Simulation summary

According to r²SCAN+D3(BJ), the point defect Se_i[0] in Hf3Sn2Se5Te5 (space group P1) (30-atom simulation cell) has a density of states N(E) averaged over approximately EF ± 0.4 eV of 0.246 states/eV per atom.